According to anisotropic Eliashberg theory in r2SCAN, LiMgB₄ (P6/mmm, no. 191) (spin-orbit: if heavy) has a superconducting transition temperature from anisotropic Eliashberg theory in r2SCAN, including any correction for spin-orbit coupling of 37.3 K.
At the r2SCAN+rVV10 level, BeSiN2 (Pmc21) shows a formation energy from the elements of -1.45 eV atom⁻¹.
According to HSEsol, CuSn₄Se₄I (P3m1, no. 156) has a calculated band-gap energy of 0.55 eV.
According to r²SCAN, Cu3Ge (P63/mmc) has an rms electron velocity at the Fermi level of 9.26 10⁵ m/s, an ωp,a of 6.58 eV, a plasma frequency along the b axis of 6.58 eV and a plasma frequency for light polarized along c of 7.21 eV.
According to r²SCAN, Li₂Ba₄SrGa₂P₄H₂S₂ (0 0 1) (Imm2, no. 44) has a surface energy γ of 0.60 J m⁻².
At the r2SCAN+rVV10, Reuss's bound at 300 K level, NaBiSe₂ (Fd-3m, no. 227) shows a Reuss bulk modulus KR at 300 K (r2SCAN) of 39.2 GPa.
At the HSEsol level, MgBeS₂ (I-42d, no. 122) shows a cell volume per atom of 17.8 Å3/atom.
According to r²SCAN, LiScGe (P-62m, no. 189) has a mean absorption cross section per unit volume of a small sphere in water at wavelengths from 400 to 700 nm of 14.0 μm² per μm³.
At the HSE06 level, CsAlSn4Ge (I-4m2) shows a calculated band-gap energy of 0.00 eV.
At the r2SCAN, from the optical spectrum level, AcTa₂O₆ (P4/mmm, no. 123) shows a plasma frequency of the Drude term of 3.11 eV.
At the r²SCAN level, YNb₃O₆ (P6₃22, no. 182) shows a cell volume per atom of 13.0 Å3/atom.
According to rev-vdW-DF2, WAlP2S (P-3m1) has a magnetic moment per atom of 0.00 μB per atom.